trigonal TaNb2CN2 (space group No. 156), lead replacing niobium (next to 3 C and 3 N), 1 in 8 by revTPSS (remark: doubtful: it includes the strain energy of another functional's geometry) → ΔE_sub 6.28 eV
hexagonal SrCuP (space group No. 194), sulfur replacing phosphorus, 1 in 8 by PBE → ΔE_sub -0.17 eV